Simulation summary

SrTlB2O6 [R-3, no. 148] was studied in OFR2, where its D(E) averaged from about 0.2 eV below to about 0.2 eV above EF equals 0.489 states/eV per atom.

Ti2MoAu [Fm-3m, no. 225] was studied in DFT (r2SCAN) (remark: doubtful: the average over energy may be far from the value at the Fermi level itself, and can even change the other way), where its D(E) averaged from about 0.2 eV below to about 0.2 eV above EF equals 0.924 states/eV per atom.

RhIn2 [Cmc2_1, no. 36] (+3% uniaxial strain parallel to [001]) was studied in DFT (r2SCAN), where its D(E) averaged from about 0.2 eV below to about 0.2 eV above EF equals 0.379 states/eV per atom, its strain-induced change in total energy equals 3.456 meV atom⁻¹ and its σ_uniaxial (tensile > 0) equals 1.709 GPa.

AgLa [Pm-3m, no. 221] (at the lattice parameters of MgLa) was studied in DFT (LDA), where its D(E) averaged from about 0.2 eV below to about 0.2 eV above EF equals 1.100 states/eV per atom and its mean magnitude of the group velocity on the Fermi surface equals 4.341 10⁵ m/s.

Within DFT (LDA), Zr2RuSi2 [P4/mbm, no. 127] is found to have a D(E) averaged from about 0.2 eV below to about 0.2 eV above EF of 0.369 states/eV per atom.

Within hybrid DFT (HSE06), epsilon-tungsten semicarbide is found to have a D(E) averaged from about 0.2 eV below to about 0.2 eV above EF of 0.435 states/eV per atom.

InGa4As2Sb3 [R3m] (+1.5% uniaxial strain along [0001]) was studied in DFT-PBEsol, where its D(E) averaged from about 0.2 eV below to about 0.2 eV above EF equals 0.029 states/eV per atom, its strain-induced change in total energy equals 1.872 meV atom⁻¹ and its σ_uniaxial (tensile > 0) equals 1.467 GPa.

Within optB88-vdW, ZrRuN [P4/nmm, no. 129] is found to have a D(E) averaged from about 0.2 eV below to about 0.2 eV above EF of 0.755 states/eV per atom.

Within DFT-PBEsol, ordered Ti0.5Hf0.5C [R-3m, no. 166] (at the lattice parameters of TiVC2) is found to have a D(E) averaged from about 0.2 eV below to about 0.2 eV above EF of 0.133 states/eV per atom, a polarization-averaged intraband plasma energy of 3.814 eV, a Drude ħω_p (ab-plane component) of 3.746 eV, a c-axis Drude plasma frequency of 3.946 eV, a directionally averaged resistivity–mean free path product of 23.18 10⁻¹⁶ Ω m² and a resistivity–mean free path product in the basal plane of 24.50 10⁻¹⁶ Ω m².

CaPtAl [P-62m] was studied in DFT-PBEsol, where its D(E) averaged from about 0.2 eV below to about 0.2 eV above EF equals 0.464 states/eV per atom, its G_VRH equals 37.50 GPa, its Hill-averaged Young's modulus equals 99.22 GPa, its elastic stiffness coefficient c11 equals 131.1 GPa, its elastic stiffness coefficient c12 equals 74.20 GPa and its elastic stiffness coefficient c13 equals 69.59 GPa.

Within hybrid DFT (HSE06), MgCu [Cmcm] is found to have a D(E) averaged from about 0.2 eV below to about 0.2 eV above EF of 0.277 states/eV per atom and a mean magnitude of the group velocity on the Fermi surface of 11.19 10⁵ m/s.

Within HISS, tungsten mononitride [Cm, no. 8] is found to have a D(E) averaged from about 0.2 eV below to about 0.2 eV above EF of 0.087 states/eV per atom.

Within LDA (VWN), RhPtCuAl [Pmmm, no. 47] is found to have a D(E) averaged from about 0.2 eV below to about 0.2 eV above EF of 0.408 states/eV per atom and a mean magnitude of the group velocity on the Fermi surface of 3.689 10⁵ m/s.

Within vdW-DF-cx, NbMo2CrO6 [R3, no. 146] (at the lattice parameters of VMo2CrO6) (remark: doubtful) is found to have a D(E) averaged from about 0.2 eV below to about 0.2 eV above EF of 0.379 states/eV per atom, a spin polarization around the Fermi energy of -11.19 % and a largest single-site spin moment (m_max) of 1.095 μB.

Within vdW-DF3-opt2, NbNi2Si3 [P-4m2, no. 115] is found to have a D(E) averaged from about 0.2 eV below to about 0.2 eV above EF of 0.539 states/eV per atom.

Within r2SCAN+SOC, Zr2Sn [I4/mcm, no. 140] is found to have a D(E) averaged from about 0.2 eV below to about 0.2 eV above EF of 0.450 states/eV per atom.